First-principles data

Within DFT (LDA), the tetragonal polymorph of ZrO2 (P42/nmc) with 3.12% of its cation sites taken by Ga and 3.12% by Ta (stress-free, one quasi-random Zr30GaTaO64 cell) (remark: the same calculation in r2SCAN+rVV10 missed its lab check) is found to have an energy difference from the polar Pca2_1 phase, E − E(Pca2_1) of -2.0 meV per formula unit.